DFT results

- ZrN [Fm-3m], Si solute, chemical potentials bounded by the elemental phases or spontaneous vacancy formation, competing compounds not considered: PBEsol on r²SCAN geometries (remark: the same calculation in r2SCAN missed its lab check) Zr-rich equilibrium activation enthalpy of diffusion via V_Zr, with its most stable site as the zero of energy 8.54 eV, activation energy for N-vacancy-mediated diffusion at equilibrium under Zr-rich conditions, referenced to the most stable site 3.27 eV, activation energy for Zr-vacancy-mediated diffusion at equilibrium under N-rich conditions, referenced to the most stable site 3.81 eV, N-rich equilibrium activation enthalpy of diffusion via V_N, with its most stable site as the zero of energy 10.43 eV